Within r2SCAN, the beta-ThSi2(10-10) surface is found to have a surface energy of 1.0 J m-2.